Calculated properties

[DFT-PBEsol] RhSi (No. 62), Cl incorporated on the Si sublattice (remark: not checked against measurements): formation energy relative to that of Cl's most stable site (extreme Rh-rich limit, where a native defect costs no energy) = 0.00 eV, formation energy relative to that of Cl's most stable site (extreme Si-rich limit, where a native defect costs no energy) = 1.71 eV, formation energy relative to that of Cl's most stable site (chemical potentials midway between their two extremes) = 0.00 eV
[DFT-PBEsol] CaSi (No. 63), off-center Cl_Ca (remark: not checked against measurements): formation energy relative to that of Cl's most stable site (extreme Ca-rich limit, where a native defect costs no energy) = 4.38 eV, formation energy relative to that of Cl's most stable site (extreme Si-rich limit, where a native defect costs no energy) = 0.00 eV, formation energy relative to that of Cl's most stable site (chemical potentials midway between their two extremes) = 1.83 eV
[DFT (r2SCAN)] Mo3Si (Pm-3n), Cl on Si's site (remark: not checked against measurements): formation energy relative to that of Cl's most stable site (extreme Mo-rich limit, where a native defect costs no energy) = 0.00 eV, formation energy relative to that of Cl's most stable site (extreme Si-rich limit, where a native defect costs no energy) = 2.51 eV, formation energy relative to that of Cl's most stable site (chemical potentials midway between their two extremes) = 0.56 eV
[DFT-PBEsol] VSi2 (P6222), off-center Cl on V's site (remark: not checked against measurements): formation energy relative to that of Cl's most stable site (extreme V-rich limit, where a native defect costs no energy) = 4.20 eV, formation energy relative to that of Cl's most stable site (extreme Si-rich limit, where a native defect costs no energy) = 0.00 eV, formation energy relative to that of Cl's most stable site (chemical potentials midway between their two extremes) = 1.55 eV
[DFT (r2SCAN)] Al3Sc (Pm-3m), Cl on Al's site (remark: not checked against measurements): formation energy relative to that of Cl's most stable site (extreme Al-rich limit, where a native defect costs no energy) = 0.77 eV, formation energy relative to that of Cl's most stable site (extreme Sc-rich limit, where a native defect costs no energy) = 0.00 eV, formation energy relative to that of Cl's most stable site (chemical potentials midway between their two extremes) = 0.00 eV
[DFT-PBEsol] LuSi (No. 63), off-center Cl_Lu (remark: not checked against measurements): formation energy relative to that of Cl's most stable site (extreme Lu-rich limit, where a native defect costs no energy) = 6.17 eV, formation energy relative to that of Cl's most stable site (extreme Si-rich limit, where a native defect costs no energy) = 0.00 eV, formation energy relative to that of Cl's most stable site (chemical potentials midway between their two extremes) = 2.63 eV
[RPBE] TiAl3 (No. 139), Cl interstitial, D022 structure (remark: not checked against measurements; a host atom left its site as it relaxed): formation energy relative to that of Cl's most stable site (extreme Al-rich limit, where a native defect costs no energy) = 2.58 eV, formation energy relative to that of Cl's most stable site (extreme Ti-rich limit, where a native defect costs no energy) = 2.63 eV, formation energy relative to that of Cl's most stable site (chemical potentials midway between their two extremes) = 2.33 eV
[DFT-PBEsol] Al3Pt2 (No. 164), Cl interstitial (remark: not checked against measurements; a host atom left its site as it relaxed): formation energy relative to that of Cl's most stable site (extreme Pt-rich limit, where a native defect costs no energy) = 0.07 eV, formation energy relative to that of Cl's most stable site (extreme Al-rich limit, where a native defect costs no energy) = 2.05 eV, formation energy relative to that of Cl's most stable site (chemical potentials midway between their two extremes) = 0.92 eV
[DFT (r2SCAN)] Ti5Si3 (P63/mcm), interstitial Cl (remark: not checked against measurements): formation energy relative to that of Cl's most stable site (extreme Ti-rich limit, where a native defect costs no energy) = 0.00 eV, formation energy relative to that of Cl's most stable site (extreme Si-rich limit, where a native defect costs no energy) = 0.00 eV, formation energy relative to that of Cl's most stable site (chemical potentials midway between their two extremes) = 0.00 eV
[DFT-PBEsol] NiSi (No. 62), off-center Cl_Ni (remark: not checked against measurements; a host atom left its site as it relaxed): formation energy relative to that of Cl's most stable site (extreme Ni-rich limit, where a native defect costs no energy) = 3.63 eV, formation energy relative to that of Cl's most stable site (extreme Si-rich limit, where a native defect costs no energy) = 0.00 eV, formation energy relative to that of Cl's most stable site (chemical potentials midway between their two extremes) = 1.57 eV
[DFT (r2SCAN)] CuAl (C2/m), off-center Cl on Al's site, the 4i Al site whose nearest neighbor is Cu at 2.50 Å, cell with β = 125° (remark: not checked against measurements): formation energy relative to that of Cl's most stable site (extreme Cu-rich limit, where a native defect costs no energy) = 0.01 eV, formation energy relative to that of Cl's most stable site (extreme Al-rich limit, where a native defect costs no energy) = 0.62 eV, formation energy relative to that of Cl's most stable site (chemical potentials midway between their two extremes) = 0.17 eV
[DFT-PBEsol] Rh (No. 225), Cl interstitial (remark: not checked against measurements): formation energy relative to that of Cl's most stable site = 2.43 eV
[DFT (r2SCAN)] Rh2Si (No. 62), Cl incorporated on the Rh sublattice, the 4c Rh site whose nearest neighbor is Si at 2.47 Å (remark: not checked against measurements): formation energy relative to that of Cl's most stable site (extreme Rh-rich limit, where a native defect costs no energy) = 2.32 eV, formation energy relative to that of Cl's most stable site (extreme Si-rich limit, where a native defect costs no energy) = 0.00 eV, formation energy relative to that of Cl's most stable site (chemical potentials midway between their two extremes) = 0.22 eV
[DFT (r2SCAN)] Al5Mo (R-3c), off-center Cl on Al's site, the 18e Al site (remark: not checked against measurements): formation energy relative to that of Cl's most stable site (extreme Al-rich limit, where a native defect costs no energy) = 1.05 eV, formation energy relative to that of Cl's most stable site (extreme Mo-rich limit, where a native defect costs no energy) = 0.00 eV, formation energy relative to that of Cl's most stable site (chemical potentials midway between their two extremes) = 0.00 eV
[DFT (r2SCAN)] NbSi2 (No. 180), Cl interstitial (remark: not checked against measurements; a host atom left its site as it relaxed): formation energy relative to that of Cl's most stable site (extreme Nb-rich limit, where a native defect costs no energy) = 4.71 eV, formation energy relative to that of Cl's most stable site (extreme Si-rich limit, where a native defect costs no energy) = 3.68 eV, formation energy relative to that of Cl's most stable site (chemical potentials midway between their two extremes) = 3.57 eV
[DFT-PBEsol] Hf2Si (No. 140), Cl incorporated on the Si sublattice (remark: not checked against measurements): formation energy relative to that of Cl's most stable site (extreme Hf-rich limit, where a native defect costs no energy) = 0.00 eV, formation energy relative to that of Cl's most stable site (extreme Si-rich limit, where a native defect costs no energy) = 0.83 eV, formation energy relative to that of Cl's most stable site (chemical potentials midway between their two extremes) = 0.00 eV
[DFT-PBEsol] LiAl3 (No. 221), off-center Cl_Li (remark: not checked against measurements): formation energy relative to that of Cl's most stable site (extreme Al-rich limit, where a native defect costs no energy) = 0.78 eV, formation energy relative to that of Cl's most stable site (extreme Li-rich limit, where a native defect costs no energy) = 1.23 eV, formation energy relative to that of Cl's most stable site (chemical potentials midway between their two extremes) = 1.01 eV
[DFT-PBEsol] NiAl (Pm-3m), interstitial Cl (remark: not checked against measurements; may not be converged with the cell's size): formation energy relative to that of Cl's most stable site (extreme Ni-rich limit, where a native defect costs no energy) = 2.74 eV, formation energy relative to that of Cl's most stable site (extreme Al-rich limit, where a native defect costs no energy) = 3.00 eV, formation energy relative to that of Cl's most stable site (chemical potentials midway between their two extremes) = 2.50 eV
[RPBE] NiSi2 (No. 225), off-center Cl_Ni (remark: not checked against measurements; the real crystal may never be dilute in its defects): formation energy relative to that of Cl's most stable site (extreme Ni-rich limit, where a native defect costs no energy) = 2.04 eV, formation energy relative to that of Cl's most stable site (extreme Si-rich limit, where a native defect costs no energy) = 0.07 eV, formation energy relative to that of Cl's most stable site (chemical potentials midway between their two extremes) = 1.05 eV
[RPBE] Ru2Si (No. 62), Cl incorporated on the Ru sublattice, the 4c Ru site whose nearest neighbor is Si at 2.44 Å (remark: not checked against measurements): formation energy relative to that of Cl's most stable site (extreme Ru-rich limit, where a native defect costs no energy) = 0.85 eV, formation energy relative to that of Cl's most stable site (extreme Si-rich limit, where a native defect costs no energy) = 0.24 eV, formation energy relative to that of Cl's most stable site (chemical potentials midway between their two extremes) = 0.24 eV
[DFT-PBEsol] Al3Zr4 (No. 191), Cl interstitial (remark: not checked against measurements; a host atom left its site as it relaxed): formation energy relative to that of Cl's most stable site (extreme Zr-rich limit, where a native defect costs no energy) = 1.50 eV, formation energy relative to that of Cl's most stable site (extreme Al-rich limit, where a native defect costs no energy) = 0.93 eV, formation energy relative to that of Cl's most stable site (chemical potentials midway between their two extremes) = 0.71 eV
[RPBE] Ni3Si (No. 221), Cl interstitial (remark: not checked against measurements; a host atom left its site as it relaxed): formation energy relative to that of Cl's most stable site (extreme Ni-rich limit, where a native defect costs no energy) = 3.93 eV, formation energy relative to that of Cl's most stable site (extreme Si-rich limit, where a native defect costs no energy) = 2.77 eV, formation energy relative to that of Cl's most stable site (chemical potentials midway between their two extremes) = 3.12 eV
[DFT (r2SCAN)] Al2Cu (No. 140), off-center Cl_Cu (remark: not checked against measurements): formation energy relative to that of Cl's most stable site (extreme Cu-rich limit, where a native defect costs no energy) = 2.01 eV, formation energy relative to that of Cl's most stable site (extreme Al-rich limit, where a native defect costs no energy) = 0.67 eV, formation energy relative to that of Cl's most stable site (chemical potentials midway between their two extremes) = 1.34 eV
[RPBE] Mo3Al8 (No. 12), off-center Cl_Mo, the 2a Mo site, cell with β = 101° (remark: not checked against measurements): formation energy relative to that of Cl's most stable site (extreme Al-rich limit, where a native defect costs no energy) = 0.27 eV, formation energy relative to that of Cl's most stable site (extreme Mo-rich limit, where a native defect costs no energy) = 1.17 eV, formation energy relative to that of Cl's most stable site (chemical potentials midway between their two extremes) = 0.27 eV